Calculated properties

- LiNbN2 (space group Pnma): DFT-r2SCAN formation energy from the elements -1.14 eV atom⁻¹
- TiNb2C3 (space group C2/m), gap: HSE06, wavelength: 365, period: 100, width: 30, height: 75: Meep, on r²SCAN extinction ratio of the wire grid at 365 nm 21.3 dB, optical transmission through the wire-grid polarizer (WGP) at 365 nm 79 %
- monoclinic Sc2Zr3N4 (space group C2/m, no. 12), spin-orbit: if heavy: linear response in r²SCAN λep 0.41
- orthorhombic Mg2CdZnO4 (010) (space group Pmn2_1, no. 31): DFT-r2SCAN IP 6.08 eV
- rhombohedral Ag3BiTe3 (space group R-3, no. 148): DFT-HSE06 theoretical energy band gap 1.28 eV
- Sr4Nb2O9 (space group P21/c): DFT-HSE06 average volume per atom 14.4 Å^3/atom
- wolframite-type MgWO4: Boltzmann equation in r²SCAN off-diagonal share of the lattice thermal conductivity at 300 K from r2SCAN Boltzmann transport 5.00 %, lattice thermal conductivity anisotropy ratio κ_max/κ_min at 300 K (BTE, r2SCAN) 1.94, smallest eigenvalue of the κL tensor at 300 K (r2SCAN-BTE) 5.31 W/m-K, average phonon linewidth-to-frequency ratio at 300 K from the Boltzmann transport equation with r2SCAN 1.60 %, lattice thermal conductivity (κxx + κyy + κzz)/3 at 300 K (r2SCAN, BTE) 7.48 W/m-K, average lattice thermal conductivity at 300 K for a grain size of 20 nm (r2SCAN) 3.5 W/m-K
- tetragonal CaSnF4 (space group P4/mmm, no. 123): DFT-HSE06 magnetization M 0.00 Bohr magnetons per atom
- AgCuCdSiSe4 (space group I-4), temperature: 300: DFT-HSE06 κph at 300 K along the most thermally conductive direction, from the BTE at the HSE06 level 1.63 W/m-K, average isotopically pure lattice thermal conductivity at 300 K (BTE, HSE06) 1.55 W/m-K, HSE06-BTE ratio of four-phonon to total scattering for heat-conducting modes at T = 300 K 19.1 %, phonon mean-free-path at a normalised accumulated thermal conductivity of 0.5 at 300 K (Peierls–Boltzmann equation, HSE06) 73.6 nm, lattice thermal conductivity along the a axis at 300 K from the Boltzmann transport equation with HSE06 1.63 W/m-K, HSE06 phonon thermal conductivity in the b direction at 300 K from Boltzmann transport theory 1.63 W/m-K
- Sc2Si2O7 (space group P21/c): DFT-r2SCAN theoretical density 3.42 g/cm^3, energy above the convex hull of competing phases -27 meV per atom, energy of cohesion 6.83 eV atom⁻¹; vs measured: Sc2Si2O7 (C2/m): density = 3.39 g/cm³
- rhombohedral Na6TeO6 (space group R-3, no. 148): DFT-r2SCAN formation energy from the elements -1.65 eV atom⁻¹
- tetragonal CrTaO4 (space group I4_1md, no. 109): DFT-r2SCAN formation energy from the elements -2.83 eV atom⁻¹
- orthorhombic BaGa2O3S (space group Imm2, no. 44): r²SCANh (remark: without LO-TO splitting) top zone-centre optical mode 792 cm⁻¹
- hexagonal AlTe (space group P6_3/mmc, no. 194): r²SCAN+rVV10 average volume per atom 31.4 Å^3/atom
- rhombohedral CsBaBr3 (space group R3c, no. 161): r²SCAN, static, by perturbation theory largest static nonlinear optical coefficient d for parallel polarisations 0.72 pm/V, static Kurtz–Perry effective NLO coefficient dKP 0.38 pm/V
- monoclinic Zr3ON (space group C2/m, no. 12), spin-orbit: if heavy: linear response in r²SCAN λep 0.66